First-principles data

| Formula | Symmetry | Method | Result |
|---|---|---|---|
| CsCo<sub>2</sub>O<sub>4</sub> | I-4 | r2SCAN+U | average volume per atom 19.5 A^3/atom |
| GdNbN<sub>2</sub>S | P3m1 | PBE | shear modulus of elasticity 60 GPa; Young's modulus (Y) 157 GPa |
| Rb<sub>2</sub>Te | Fddd | r2SCAN+rVV10 | ΔH<sub>f</sub> -1.09 eV atom⁻¹ |
| Na2LiFeF6 | Fm-3m | HSE06 | highest magnetic moment on any atom 4.10 μ_B; saturation magnetisation μ_0M_s 0.00 T; FM stabilisation energy against the most favourable competing order -1 meV per magnetic atom |
| KNaCl<sub>2</sub> | R-3m | r2SCAN+rVV10 | average volume per atom 25.7 A^3/atom |
| CdNpF<sub>6</sub> | P2<sub>1</sub>/m | r2SCAN | ΔH<sub>f</sub> -3.44 eV atom⁻¹ |
| Ba<sub>3</sub>CoFeO<sub>7</sub> | P1 | r2SCAN | ΔH<sub>f</sub> -2.21 eV atom⁻¹ |
| LiLaRhO4 | I4/mcm | r2SCAN | ΔH<sub>f</sub> -1.97 eV atom⁻¹ |